According to DFT-PBEsol, MgNbPt2 (space group #123) (remark: without LO-TO splitting) has a highest optical phonon frequency at Γ of 298 1/cm. According to PET-MAD-S 1.6 (machine-learned potential), Li2RaGeSe4 (space group #121) (remark: without LO-TO splitting) has a highest optical phonon frequency at Γ of 271 1/cm. According to PET-OMat-S (machine-learned potential), FeRh5Pt4 (space group #123) (remark: not the ground state; without LO-TO splitting) has a highest optical phonon frequency at Γ of 255 1/cm. According to DFT-PBEsol, V4Ru3Co (space group P4/mmm) (remark: without LO-TO splitting) has a highest optical phonon frequency at Γ of 260 1/cm.